With r²SCAN+U, we obtain for orthorhombic Mn2AcSr3O8 (space group #38) (remark: without LO-TO splitting) a maximum zone-center phonon frequency (no LO-TO splitting) of 571 cm^-1.

Calculations on tetragonal AuAgCs2Cl6 (space group #139) with r²SCAN+rVV10 (remark: without LO-TO splitting) yield a maximum zone-center phonon frequency (no LO-TO splitting) of 325 cm^-1.

With r²SCAN, we obtain for cubic WTi7N8 (space group #225) (remark: has imaginary modes; without LO-TO splitting) a maximum zone-center phonon frequency (no LO-TO splitting) of 605 cm^-1.

Calculations on trigonal CuYSeS (space group #156) with r²SCAN (remark: without LO-TO splitting) yield a maximum zone-center phonon frequency (no LO-TO splitting) of 321 cm^-1.

With r²SCAN+U, we obtain for orthorhombic SnMn2O4 (space group #74) (remark: without LO-TO splitting) a maximum zone-center phonon frequency (no LO-TO splitting) of 619 cm^-1.

With r²SCAN, we obtain for GaTi2C MAX phase (remark: without LO-TO splitting) a maximum zone-center phonon frequency (no LO-TO splitting) of 647 cm^-1.

With r²SCAN, we obtain for ZnBe2Te3 (space group Cc) (remark: without LO-TO splitting) a maximum zone-center phonon frequency (no LO-TO splitting) of 469 cm^-1.

Calculations on Bi2RuO5 (space group P21/c) with PBEsol+U (remark: without LO-TO splitting) yield a maximum zone-center phonon frequency (no LO-TO splitting) of 683 cm^-1.

With r²SCAN, we obtain for trigonal Sc2SeO6 (space group #150) (remark: without LO-TO splitting) a maximum zone-center phonon frequency (no LO-TO splitting) of 792 cm^-1.

With r²SCAN, we obtain for monoclinic IrLaF7 (space group #14) (remark: without LO-TO splitting) a maximum zone-center phonon frequency (no LO-TO splitting) of 653 cm^-1.

With r²SCAN, we obtain for trigonal PtPdTeO6 (space group #163) (remark: without LO-TO splitting) a maximum zone-center phonon frequency (no LO-TO splitting) of 648 cm^-1.

Calculations on orthorhombic In2Ca3O6 (space group #26) with r²SCAN (remark: without LO-TO splitting) yield a maximum zone-center phonon frequency (no LO-TO splitting) of 619 cm^-1.

Calculations on orthorhombic MoBa3N4 (space group #61) with r²SCAN (remark: without LO-TO splitting) yield a maximum zone-center phonon frequency (no LO-TO splitting) of 860 cm^-1.

Calculations on tetragonal Ga2BiSe4 (space group #126) with r²SCAN+rVV10 (remark: without LO-TO splitting) yield a maximum zone-center phonon frequency (no LO-TO splitting) of 296 cm^-1.

With r²SCAN+rVV10, we obtain for orthorhombic ZnDyRbTe3 (space group #63) (remark: without LO-TO splitting) a maximum zone-center phonon frequency (no LO-TO splitting) of 189 cm^-1.

Calculations on tetragonal VCa6O8 (space group #139) with PBEsol+U (remark: has imaginary modes; without LO-TO splitting) yield a maximum zone-center phonon frequency (no LO-TO splitting) of 566 cm^-1.

With r²SCAN, we obtain for Sr2CuRhO6 (space group I4/m) (remark: without LO-TO splitting) a maximum zone-center phonon frequency (no LO-TO splitting) of 646 cm^-1.

Calculations on monoclinic MoK2O4 (space group #12) with r²SCAN (remark: without LO-TO splitting) yield a maximum zone-center phonon frequency (no LO-TO splitting) of 910 cm^-1.

With PBEsol+U, we obtain for monoclinic IrSrO4 (space group #15) (remark: without LO-TO splitting) a maximum zone-center phonon frequency (no LO-TO splitting) of 755 cm^-1.

With r²SCAN, we obtain for orthorhombic CrCaO4 (space group #63) (remark: without LO-TO splitting) a maximum zone-center phonon frequency (no LO-TO splitting) of 1009 cm^-1.

Calculations on monoclinic V3SrO8 (space group #12) with r²SCAN+U (remark: without LO-TO splitting) yield a maximum zone-center phonon frequency (no LO-TO splitting) of 964 cm^-1.

With r²SCAN+rVV10, we obtain for rhombohedral SmNaTe2 (space group #166) (remark: without LO-TO splitting) a maximum zone-center phonon frequency (no LO-TO splitting) of 162 cm^-1.

With r²SCAN, we obtain for Bi2MgHfO6 (space group R3) (remark: without LO-TO splitting) a maximum zone-center phonon frequency (no LO-TO splitting) of 696 cm^-1.

With r²SCAN, we obtain for tetragonal PdNd2BaO5 (space group #127) (remark: without LO-TO splitting) a maximum zone-center phonon frequency (no LO-TO splitting) of 689 cm^-1.